DFT-HSE06 run on monoclinic Cs₃HoTm₂Se₆ (C2/m) (remark: 4f levels left out) finished: calculated energy gap = 2.57 eV
DFT-r2SCAN run on orthorhombic NaBi₃O₄Br₂ (Amm2) finished: calculated energy gap = 2.71 eV
DFT-HSE06 run on monoclinic K₃LiPb₂O₆ (C2/m) finished: calculated energy gap = 2.83 eV
DFT-HSE06 run on tetragonal K₂PbSnTe₄ (I-42m) finished: calculated energy gap = 0.89 eV
DFT-HSE06 run on cubic TaFeCoSn (F-43m) finished: calculated energy gap = 0.00 eV
DFT-r2SCAN run on orthorhombic NiCoPdS₄ (Imma) finished: calculated energy gap = 0.00 eV
DFT-HSE06 run on orthorhombic C₁₂H₁₇N₄O₆P (Pmn2₁) finished: calculated energy gap = 4.09 eV
DFT-r2SCAN run on monoclinic La₂Ru₂Sn₂C (C2/m) finished: calculated energy gap = 0.00 eV
DFT-HSE06 run on Sr3Ir2O9 (R-3c) finished: calculated energy gap = 2.24 eV
DFT-r2SCAN run on tetragonal NbRh₂Cu (P4/mmm) finished: calculated energy gap = 0.00 eV
DFT-HSE06 run on triclinic Y₇Ta₃O₁₈ (P-1) finished: calculated energy gap = 4.55 eV
DFT-HSE06 run on orthorhombic Cs₅NbS₄F₂ (Amm2) finished: calculated energy gap = 3.75 eV
DFT-HSE06 run on ScMnAsO (P4/nmm) finished: calculated energy gap = 0.96 eV
DFT-HSE06 run on tetragonal Ag₄IBrCl₂ (I-4) finished: calculated energy gap = 2.49 eV
DFT-HSE06 run on triclinic CH₇N₇O₄ (P-1) finished: calculated energy gap = 3.63 eV
DFT-HSE06 run on SrAgBr6 (P-1) finished: calculated energy gap = 1.04 eV
DFT-HSE06 run on monoclinic Cs₂Sn₂Sb₂Te (C2/m) finished: calculated energy gap = 0.00 eV
DFT-HSE06 run on tetragonal RbCoO₂ (I-42d) finished: calculated energy gap = 2.81 eV
DFT-HSE06 run on hexagonal Rb₂ThF₆ (P-62m) finished: calculated energy gap = 8.73 eV
DFT-HSE06 run on C13H10BrN3O3 (P-1) finished: calculated energy gap = 3.63 eV
DFT-HSE06 run on trigonal LiBiMnBr₆ (P-31c) finished: calculated energy gap = 4.09 eV
DFT-HSE06 run on Na8GeP4 (Fd-3m) finished: calculated energy gap = 1.04 eV
DFT-r2SCAN run on orthorhombic Ca₂Zn₃Ga₅ (Ibam) finished: calculated energy gap = 0.00 eV
DFT-r2SCAN run on orthorhombic Ba₃PdAu₃ (Imm2) finished: calculated energy gap = 0.00 eV
DFT-HSE06 run on Cs4Np3Si4O17 (C2/m) finished: calculated energy gap = 0.91 eV
DFT-HSE06 run on orthorhombic LaAsTe (Pnma) finished: calculated energy gap = 0.44 eV
DFT-HSE06 run on tetragonal Li₆RuN₄ (P4₂/nmc) finished: calculated energy gap = 1.48 eV
DFT-HSE06 run on orthorhombic RbPuOsO₆ (Imma) finished: calculated energy gap = 0.56 eV
DFT-HSE06 run on monoclinic Hf₂Ir₂BiSb (Pm) finished: calculated energy gap = 0.80 eV
DFT-HSE06 run on monoclinic CuSbSe₂ (Cm) finished: calculated energy gap = 0.14 eV [lab value: CuSbSe2 (phase not stated): band gap 1.1 eV (approximate)]
DFT-HSE06 run on orthorhombic FeIr₂ (Cmcm) finished: calculated energy gap = 0.00 eV
DFT-HSE06 run on triclinic Ag₂CrF₈ (P-1) finished: calculated energy gap = 1.94 eV